DFT results

[DFT-r2SCAN] tetragonal MgZnS2 (I-42d) (remark: without LO-TO splitting): ω_max(Γ) = 356 cm⁻¹